Computed values

- Mg₂Cd₂SeTe₃ (space group P3m1), shear strain of +4.5% between the [11̄00] and [112̄0] directions: DFT (PBEsol) (remark: doubtful) orientationally averaged electronic relative permittivity εr,∞ 6.782, orientationally averaged refractive index in the long-wavelength limit 2.604